Simulation summary

crystal; case; functional; remark; result
the aqueous oxidation of the Si-Si bond of Si(SiH3)(OH)2-SiH3 (a cluster model of silicon) by H2O2; 4 further explicit waters, etchant at 1 mol/L, multistep oxidation; LC-ωPBE-D3(BJ)/SMD//B3LYP-D4; this method missed its lab check; "ΔG‡(25 °C, largest rise from reactants or any earlier minimum) 108.8 kJ mol⁻¹; log10 k (Eyring, per bond, k in s⁻¹, 25 °C, 1 M etchant) -6.3"
breaking of the Ge-Si bond in a cluster model of SiGe, Ge(SiH₃)(OH)₂-SiH₃, on reaction with HF in the aqueous phase; extra explicit waters: 6, etchant: 1 M, mechanism: direct (no adduct), path: alternative to the lowest found; ωB97M-V/SMD//B3LYP-D4; "this method missed its lab check; ωB97M-V's barriers for Ge and SiGe are far above those from measured etch rates"; ΔG‡(25 °C, largest rise from reactants or any earlier minimum) 147.1 kJ mol⁻¹